Simulation summary

Within WC, Fe on the Al site (Fe_Al) in cubic NiCuAl2 (space group Fm-3m) (1 out of 16) (remark: doubtful: it includes the strain energy of another functional's geometry) is found to have a substitution energy of 0.92 eV.
Ge substituting for C (next to 6 Hf) in Hf2Nb2WC5 (space group R3m) (1 in 20) was studied in DFT-r2SCAN, where its substitution energy equals 4.26 eV.
Co on the Ge site (Co_Ge) in spinel Ni2GeO4 (1 out of 8) was studied in DFT-PBEsol, where its substitution energy equals 2.66 eV.
Within DFT-PBEsol, Fe substituting for V in CaV2O5 (space group Pmmn) (1 in 8) (remark: not the ground state) is found to have a substitution energy of 2.93 eV.
Pd substituting for Ir (13-fold site) in Ir3Si (space group I4/mcm) (1 in 24) was studied in DFT-r2SCAN, where its substitution energy equals 0.41 eV.
Si substituting for Ga in In3GaAl2N6 (space group R3) (1 in 4) was studied in MACE-MPA-0+D3(BJ) (machine-learned potential), where its substitution energy equals -1.19 eV.
Within rev-vdW-DF2, I on the Se site (I_Se) (site 3 of 4) in hexagonal W3VSe8 (space group P-6m2) (1 out of 24) is found to have a substitution energy of 1.28 eV.
Sb on the Ge site (Sb_Ge) in rhombohedral GeAs2Te4 (space group R-3m) (1 out of 4) was studied in SG4 (remark: doubtful: it includes the strain energy of another functional's geometry), where its substitution energy equals 0.52 eV.
P on the O site (P_O) (next to 2 Pb) in orthorhombic K2PbO3 (space group Cmc21) (1 out of 18) was studied in SevenNet-0+D3(BJ) (machine-learned potential), where its substitution energy equals 4.31 eV.
Sn substituting for In (site 5 of 5) in In7GaTe8 (space group C2) (1 in 14) was studied in r2SCAN+SOC (remark: doubtful: it includes the strain energy of another functional's geometry), where its substitution energy equals 1.08 eV.
Within mBEEF, As substituting for Te (site 2 of 4) in HfTiTe4 (space group P-3m1) (1 in 24) (remark: doubtful: it includes the strain energy of another functional's geometry) is found to have a substitution energy of 0.74 eV.
Within DFT-r2SCAN, Ga substituting for Ca in Ca2Ta2O7 (space group Fd-3m) (1 in 8) is found to have a substitution energy of 4.93 eV.